Simulation summary

We ran r²SCAN+D4 on a neutral Al vacancy defect (Vac(Al)) (site 2 of 2) in AlB2N3 in Pm (48-atom cell) and found that its total spin moment per cell is 1 μB and its maximum site-projected spin moment is 0.283 μB.

We ran DFT-r2SCAN on In substituting for Hf in a sheet of HfSHBr (1 in 9) (remark: doubtful) and found that its total spin moment per cell is 0.500 μB and its maximum site-projected spin moment is 0.035 μB.

When Br-site Te (Te(Br)) (next to 5 Cs and 1 Rb) in ordered Cs0.75Rb0.25Br in Cmmm (1 in 16) is calculated with vdW-DF2, the total spin moment per cell is 1 μB.

When Na-site Pb (Pb(Na)) in NaBaGaF6 in P312 (1 in 6) is calculated with DFT-r2SCAN, the total spin moment per cell is 1 μB and the maximum site-projected spin moment is 0.194 μB.

We ran DFT-PBEsol on a neutral Li vacancy defect (Vac(Li)) (6-fold site) in Li4CdP2 in R-3m (28-atom cell) (remark: doubtful) and found that its total spin moment per cell is 0.256 μB and its maximum site-projected spin moment is 0.030 μB.

When Ru substituting for Co in FeCoNiAl in F-43m (1 in 8) is calculated with DFT-PBEsol (remark: doubtful), the total spin moment per cell is 34.05 μB.

When O-site P (P(O)) (next to 2 Ge) in Ba2CuGe2O7 in P-42_1m (1 in 28) is calculated with DFT-PBEsol, the total spin moment per cell is 3 μB and the maximum site-projected spin moment is 0.568 μB.

When O-site P (P(O)) (site 1 of 3) in Mg5ZnO6 in P-4m2 (1 in 12) is calculated with PBEsol+SOC, the total spin moment per cell is 0.999 μB, the maximum site-projected spin moment is 0.318 μB and the max. abs. orbital moment on a single atom is 0.001 μB.

When Mo-site vanadium in Zr2MoCu in Fm-3m (1 in 8) is calculated with HISS (remark: doubtful), the total spin moment per cell is 3.026 μB.

When I-site S (S(I)) in Rb2MgCl2I2 in I4/mmm (1 in 10) is calculated with optB88-vdW, the total spin moment per cell is 1 μB and the maximum site-projected spin moment is 0.806 μB.

We ran DFT (LDA) on Zn substituting for Li (site 2 of 3) in Li7TaO6 in R3 (1 in 14) and found that its total spin moment per cell is 1 μB and its maximum site-projected spin moment is 0.288 μB.

We ran DFT-r2SCAN on a neutral Hf-on-Pb antisite defect (Hf(Pb)) in Tl2PbHfS4 in C2/c (32-atom cell) (remark: doubtful: the moment doesn't fit the electron count, so bands are partly filled on this k-mesh) and found that its total spin moment per cell is 1.339 μB and its maximum site-projected spin moment is 0.300 μB.

When a neutral Hf vacancy defect (Vac(Hf)) in HfZr2CrN4 in I-4m2 (32-atom cell) is calculated with HSE03 (remark: doubtful), the total spin moment per cell is 13.39 μB.

We ran DFT-PBEsol on Ge substituting for As in K4Cu2AsSb in Amm2 (1 in 4) (remark: doubtful: the moment doesn't fit the electron count, so bands are partly filled on this k-mesh) and found that its total spin moment per cell is 0.778 μB and its maximum site-projected spin moment is 0.122 μB.

We ran DFT-PBEsol on N substituting for O in CsRb2IrO4 in I-4m2 (1 in 16) and found that its total spin moment per cell is 5 μB and its maximum site-projected spin moment is 0.741 μB.

When a neutral Li vacancy defect (Vac(Li)) (6-fold site) in Li4RuH6 in R-3c (44-atom cell) is calculated with DFT-PBEsol, the total spin moment per cell is 1 μB and the maximum site-projected spin moment is 0.240 μB.